| formula | symmetry | theory | result |
|---|---|---|---|
| Y2AlSi | Pmc21 | r2SCAN meta-GGA | partial DOS of Y 4d states at EF per eV and Y atom 0.57; partial DOS of Al 3p states at EF per eV and Al atom 0.21; partial DOS of Si 3p states at EF per eV and Si atom 0.095 |
| Sr2CoPoO6 | P21/c | r²SCAN+U | heat of formation -2.02 eV atom⁻¹ |